First-principles data

| Crystal | Symmetry | Case | Theory | Remark | Result |
|---|---|---|---|---|---|
| Al3PAs2 | Imm2, orthorhombic | biaxial ε∥ = -3%, (001) plane | DFT (PBEsol) | - | E_strained − E_unstrained 15.10 meV per atom; half-trace of the in-plane stress tensor (compression negative) -3.748 GPa |
| W3SiGe5 | C2 | +3.6% shear strain between [001] and [010] | r2SCAN meta-GGA | - | E_strained − E_unstrained 6.525 meV per atom; shearing stress 3.937 GPa |
| ordered AlAs0.8Sb0.2 | I-4m2, tetragonal | uniaxial [001] strain of +1% | MS1 | - | E_strained − E_unstrained 0.587 meV per atom; stress along the uniaxial loading direction (positive for tension) 0.787 GPa |
| TlY2CsSe4 | P-6m2, hexagonal | uniaxial [0001] strain of -0.5% | PET-MAD-S 1.6 (machine-learned potential) | - | E_strained − E_unstrained 0.142 meV per atom; stress along the uniaxial loading direction (positive for tension) -0.295 GPa |
| KN3 (potassium azide) | R-3m, rhombohedral | +2.25% [1-100]/[11-20] shear strain | DFT-LDA | - | E_strained − E_unstrained 0.146 meV per atom; shearing stress 0.123 GPa |
| CrSi2 | Fddd | +3% biaxial strain in the (001) plane, other dimensions held | rev-vdW-DF2 | - | E_strained − E_unstrained 25.70 meV per atom; half-trace of the in-plane stress tensor (compression negative) 10.65 GPa |
| InTi3N | Pm-3m, cubic | uniaxial [001] strain of +4.5% | AM05 | doubtful | E_strained − E_unstrained 4.109 meV per atom |
| Pb3SnS4 | Amm2 | -0.8% biaxial strain in the (001) plane | rVV10 | - | E_strained − E_unstrained 1.339 meV per atom; half-trace of the in-plane stress tensor (compression negative) -1.026 GPa |
| TiSi3C4 | Pmm2, orthorhombic | biaxial ε∥ = +1%, (001) plane | MS1 | - | E_strained − E_unstrained 2.320 meV per atom; half-trace of the in-plane stress tensor (compression negative) 3.392 GPa |
| 1T-SnSe2 | P-3m1 | +1.5% uniaxial strain along [1-100] | r²SCAN+D3(BJ) | - | E_strained − E_unstrained 1.800 meV per atom; stress along the uniaxial loading direction (positive for tension) 1.452 GPa |
| InScYN3 | P3m1, trigonal | biaxial ε∥ = -1.5%, (10-10) plane | SG4 | - | E_strained − E_unstrained 7.233 meV per atom; half-trace of the in-plane stress tensor (compression negative) -6.098 GPa |
| Zn2La2PSbO2 | P4mm, tetragonal | uniaxial [100] strain of +1.5% | DFT (PBEsol) | - | E_strained − E_unstrained 1.663 meV per atom; stress along the uniaxial loading direction (positive for tension) 1.894 GPa |
| ordered In0.75Ga0.25Se | R3m, rhombohedral | biaxial ε∥ = +1.5%, (0001) plane | r²SCAN+D3(BJ)-ATM | - | E_strained − E_unstrained 3.489 meV per atom; half-trace of the in-plane stress tensor (compression negative) 1.280 GPa |
| GaAl2Ag3Sc3Li3 | Imm2, orthorhombic | biaxial ε∥ = +1%, (001) plane | r2SCAN meta-GGA | - | E_strained − E_unstrained 1.163 meV per atom; half-trace of the in-plane stress tensor (compression negative) 1.100 GPa |
| YInO3 (yttrium indium oxide) | Pnma, orthorhombic | under biaxial strain of +3% in the (001) plane, other dimensions fixed | CHGNet 0.3.0+D3(BJ) (machine-learned potential) | - | E_strained − E_unstrained 20.91 meV per atom; half-trace of the in-plane stress tensor (compression negative) 7.931 GPa |
| LaBrClI | Pm, monoclinic | +3.38% [100]/[010] shear strain | SevenNet-l3i5 (machine-learned potential) | - | E_strained − E_unstrained 2.039 meV per atom; shearing stress 0.580 GPa |